Crystal, System, Theory, Remark, Isotropic HFCC of titanium-47 [MHz], ⁴⁷Ti anisotropic hyperfine coupling b (A∥ = a + 2b) [MHz]
rutile (TiO2), "ruthenium-on-titanium substitution (RuTi), charge 0, spin 1, about D2h symmetry, nucleus: Ti with 6 O at 1.91 to 1.99 Å, 3.59 Å from the atom with the most spin, mean of 4 alike", PBEsol on HSE06 geometries, hardly checked against measurements for such a metal, -0.23, -0.33